Calculated properties

* Al3Sc (space group Pm-3m), Y on Sc's site: r2SCAN meta-GGA Bader charge of Y 1.16 e, magnetic moment of Y 0 μB, shortest Y-Al distance 2.94 Å
* MoN (space group Pnma), Y on Mo's site: r2SCAN meta-GGA Bader charge of Y 1.80 e, magnetic moment of Y 0 μB, relaxation volume 7.0 Å³, shortest Y-N distance 2.25 Å, shortest Y-Mo distance 2.82 Å
* Ni-site Y in amorphous Ni60Nb40, mean over sites: r2SCAN meta-GGA (remark: a learned potential made the glass) Bader charge of Y 1.36 e, Bader volume of Y 13.9 Å³, magnetic moment of Y 0 μB, distance from Y to its nearest atom 2.54 Å
* orthorhombic Si2Zr (space group Cmcm, No. 63), vacancy-assisted yttrium migration, on Zr's site, paired with a vacancy of Zr, axes c < a < b: r2SCAN meta-GGA Bader charge of Y (at the transition state) 1.61 e, magnetic moment of Y (at the transition state) 0 μB, relaxation volume (at the transition state) 14.8 Å³, shortest Y-Si distance (at the transition state) 2.75 Å, shortest Y-Zr distance (at the transition state) 3.36 Å